First-principles data

* amorphous SiO2 with a surface OH density of 4.1 nm⁻², C atom (in a molecule with no bond to the surface; bonded to 3 H and C) of intact adsorbed HexSH, coverage 0.69 per nm²: r2SCAN+rVV10 (remark: one small patch, and a learned potential made the glass; the surface is metastable, as it has a lower form) bond length C-H 1.09 Å, bond length C-C 1.52 Å, height above the adsorbate-free surface's top heavy atom 1.5 Å